Simulation summary

hydrogenated amorphous SiC with 42 atomic percent hydrogen (simulated as Si40C44H60), one H2O molecule, at one cell's bottleneck, in a ring of 9 Si and 9 C atoms, centred 1.53 Å from the nearest atom of the undisturbed glass, closest contact H to H 1.79 Å, at the transition state | r2SCAN+rVV10 (remark: the glass is a bond-switching model) | largest harmonic wavenumber of the guest species with the host immobilized: 3790 1/cm | 2nd highest harmonic frequency from the guest-only partial Hessian: 3590 1/cm | rigid-host harmonic frequency ω of guest mode 3 (in descending order of frequency): 1580 1/cm | 4th highest harmonic normal-mode frequency of the gas species with the glass network fixed: 640 1/cm | 5th highest harmonic normal-mode frequency of the gas species with the glass network fixed: 490 1/cm | 6th highest harmonic normal-mode frequency of the gas species with the glass network fixed: 380 1/cm
MoOBr3 adsorbed on Mo(110) precovered with 8.9 C per nm², 1.12 nm² cell | rev-vdW-DF2 (remark: this method missed its lab check on clean surfaces; the surface itself rearranges; an adsorbed state may be short-lived; the layer has a lower arrangement that the search missed; may include a further rebuilding of the surface) | binding energy to the surface (negative if bound): -5.94 eV | adsorption energy difference from the bare surface (positive if weaker): -0.02 eV
C (space group Fd-3m), slip by 1/6[11-2] on (111), in the glide set, beside an intrinsic fault, as in twinning | LDA on r2SCAN geometries (remark: not checked against measurements) | γ_us (normal relaxation only, referenced to perfect crystal): 5905 mJ/m² | generalised planar fault energy at full slip, measured from the fault-free crystal, with relaxation restricted to the normal direction: 222 mJ/m²
oxidation of the Ge–Sn bond in the GeSn cluster model Ge(OH)3-SnH3 by HO2⁻ in water, stepwise oxidative pathway, 1 M etchant, 3 added explicit waters | ωB97M-V/SMD//B3LYP-D4 (remark: this method missed its lab check) | E_el(reactant complex) − E_el(separated reactants): -61.8 kJ/mol | electronic energy of transition state 1 (germanium–oxygen bond formation) referenced to the infinitely separated reactants: -48.9 kJ/mol | E_elec rel. to isolated reactants (INT, adduct): -65.9 kJ/mol | electronic energy of the second transition state relative to the separated reactants (Sn-O forms, Ge-Sn breaks, O-O breaks and 2 H transfers): -4.8 kJ/mol | electronic energy ΔE of the product complex referenced to the free reactants: -424.2 kJ/mol
Ti at the coincidence interface of Mo(110) with N-terminated WC-type TaN(0001), one solute atom per 1.05 nm², matched at 15:14 surface cells, rotated by 0.4°, TaN strained by 1.4% and -0.7% | r2SCAN (remark: not checked against measurements; an idealized interface, with no sites tried inside the TaN; the fracture surfaces are metastable) | free-surface segregation energy of a solute from a substitutional site in bulk Mo to the Mo fracture surface (negative if bound): -0.16 eV
decomposition of surface-bound SiIOH to OH* and SiI* on Ru/Si-terminated CsCl-type RuSi (110) | RPBE//rev-vdW-DF2 (remark: the saddle has no imaginary mode on a rigid slab) | activation energy from the adsorbed reactant: 0.97 eV
product complex of the gas-phase reaction CH3CH2OH + Si(OH)3(Si(OH)3) → SiH(OH)3 + Si(OH)3(OCH2CH3), singlet; second reactant: a molecular model of an oxygen vacancy, which is an Si-Si bond; surface modeled: silica | PW6B95-D3(BJ)//ωB97X-D3(BJ) (remark: not checked against measurements) | H(298 K) − ΣH(free reactants, 298 K): -181.4 kJ/mol
the reaction CHCHO* → HCO* + CH* on Co(0001) | rev-vdW-DF2 (remark: not checked against measurements) | reaction energy at infinite separation of the adsorbed species: 0.24 eV
alpha-quartz SiO2 (space group P3221), B on Si's site next to interstitial F, charge -1, C1 symmetry, local vibrational mode: the 3rd highest of 4, in a phonon gap | PBEsol at r2SCAN's lattice (remark: its lab check passed, but had no case like this) | harmonic vibrational frequency: 924 1/cm
dissociation C6H6O2 ⇌ C6H5O2⁻ + H⁺ in water, ligand, in any protonation state: catecholate | ωB97M-V/C-PCM//B3LYP-D4 with no outer waters and a literature proton hydration energy (remark: the same calculation in ωB97M-V/SMD missed its lab check) | pKa value at 25 °C: 13.2
antipolar orthorhombic (Pbca) Hf0.5Zr0.5O2 with Sc on 6.25% of the cation sites and compensating vacancies on 1.56% of the O sites, clamped to the polar phase's (001) plane at +3% biaxial strain, in its own lowest orientation, one quasi-random Hf15Zr15Sc2O63 cell | PBEsol (remark: not checked against measurements) | relative energy (polar Pca2_1 film = 0): -26.0 meV per formula unit
clean Si(100)-p(2×2) surface with asymmetric dimers, N atom (bonded to 2 C, and to Si of the surface) of intact adsorbed pyridine, at a coverage of 0.85/nm² | HSE06 ΔSCF on r2SCAN+rVV10 geometries (remark: not checked against measurements; less sure, as electrons probably drifted into a level that the hole pulls down) | core-level N 1s binding-energy shift (relative to N bonded to 2 C in gaseous pyridine): 0.97 eV
Be-substituted wurtzite Al0.75Sc0.25N, 18.8% on cation sites, with 6.25% of N sites vacant to compensate, fully relaxed Al27Sc12Be9N45 supercell, one special quasi-random structure | LDA | v_L along c at constant D: 8.28 km s⁻¹
OH-terminated amorphous TiO2 (4.1 OH nm⁻²), reaction [C4H10O3P]H* + Hf(NMe2)4 → [C4H10O3P]Hf(NMe2)3* + HNMe2 (Hf(NMe2)4 = tetrakis(dimethylamido)hafnium) at a full inhibitor layer of butylphosphonic acid (bound by BuPO3H2 + OH* → PC4H10O3* + H2O; 3.4 per nm²), 1.46 nm² supercell | HSE06-D3(BJ)//r2SCAN+rVV10 (remark: not checked against measurements; from a constrained structure, not a true saddle; one patch of a glass that a learned potential made) | E_TS relative to the separated reactants: -1.11 eV
extra H atom at an interstitial site near the amorphous Al2O3/amorphous InGaZnO4 interface, distance to interface 2 = 5.2 Å, in a-Al2O3, CN(O) = 1 at q = +1, CN(Al) = 3 at q = -1 | r2SCAN (remark: one site in one model; one charge is only metastable; the same calculation in HSE06 missed its lab check) | (+1/0) charge transition level above the VBM of amorphous InGaZnO4: 4.47 eV
Si2CN4 (space group Aea2), interstitial B, with chemical potentials relative to the elements of -2.75 eV for B | r2SCAN with HSE06 band edges (remark: a lower state may be missing; the host itself is unstable; the chemical potentials are unsure; an unsure finite-size correction; not checked against measurements) | defect formation energy at the valence band maximum (q = +3): 0.64 eV | defect formation energy at the valence band maximum (q = -3): 18.04 eV
anatase TiO2 with 1 Y for Ti and 1 F for O in 8 formula units, lowest arrangement found, stress-free, space group Cm, the ideal anatase cell's axes a ≤ b | LDA (remark: not checked against measurements; functionals give different space groups; the cell is polar, so this may be a frozen ferroelectric's response; includes local shifts around the defects) | polarization estimated from nominal ionic charges: 5.8 μC/cm2
beta-Ga2O3 (space group C2/m), Zn on Ga's site, charge -1, on the Ga site with 6 O at 1.94 to 2.07 Å, atom: Ga with 6 O at 1.90 to 2.10 Å, 3.0 Å from the defect | r2SCAN | Ga Bader charge q (ground state): 2.00 e | shift in the QTAIM atomic charge of Ga from its value in the defect-free crystal: 0.00 e
conversion of surface-bound CO to surface C and surface O on rhodium (111) already carrying 6.0 CO per square nanometre, surface cell area 1.01 nm² | r2SCAN+rVV10//rev-vdW-DF2 (remark: the same calculation in rev-vdW-DF2 missed its lab check on clean surfaces' barriers; the slab's lower magnetic state isn't used) | activation energy from the adsorbed reactant: 3.01 eV | reverse activation barrier from the separately adsorbed products: 1.74 eV | E_a,app (from the gas-phase reactant): 0.90 eV | E_TS(covered) − E_TS(clean), both relative to the gas phase: 0.37 eV
reaction Pt(MeCp)(CH3)3(g) + SiH2Cl2(g) → PtSi(s) + cyclo[C(CH2)CHCHCHCH](g) + 3/2 C2H4(g) + 2 H2(g) + 2 HCl(g) | ωB97M(2) with measured sublimation enthalpies and rev-vdW-DF2's formation energy of the solid (remark: the same calculation in ωB97M-V missed its lab check) | reaction enthalpy at 298 K: 1.50 eV
TiN(001)/a-HfO2/TiN(001) stack with 5.2 extra O atoms per nm², model's 39 Ti atoms bonded to six N in the electrode in a stack | PBEsol on r2SCAN geometries (remark: atoms' shifts narrowly missed their lab check; one small model of the interface; the stack has a lower, rebuilt form) | average initial-state shift of the titanium 2p binding energy with respect to its mean value inside the electrode: 0.09 eV | minimum initial-state ΔE_B(Ti 2p) relative to the mean E_B inside the electrode: -0.05 eV | maximum initial-state Ti 2p core-level shift relative to the mean line inside the electrode: 0.24 eV
low-density amorphous InGaZnO4 (5.53 g/cm³), O atom (bonded to 1 In, 1 Ga and 1 Zn; 2.99 Å from the defect) at an O vacancy (charge 0; the missing O was bonded to 3 In and 1 Ga; nearest metals In at 1.7 Å, Ga at 1.8 Å, In at 2.4 Å, In at 2.6 Å and Zn at 3.3 Å) | r2SCAN (remark: such values missed their lab check; a learned potential made the glass; the sign means little, as η is near 1) | ¹⁷O QCC (C_Q): 4.96 MHz | quadrupolar asymmetry: 1
amorphous multicomponent oxide with In, Ga and Zn cations in a mole ratio of 5:1:6, In atom (bonded to 5 O at 2.10 to 2.25 Å), sample 2, generated by quenching, no defect introduced | r2SCAN (remark: such values missed their lab check, which had only other elements; a learned potential made the glass; the sign means little, as η is near 1) | nuclear quadrupole interaction constant C_Q(¹¹⁵In): -217 MHz | quadrupolar asymmetry: 0.96
the gas-phase dissociative ionization e⁻ + TiCl(NMe2)2 → Ti(NMe2)2 + Cl⁺ + 2 e⁻ | ωB97M-V//ωB97X-D3(BJ) (remark: not checked against measurements) | 0 K thermochemical limit for the reaction: 18.13 eV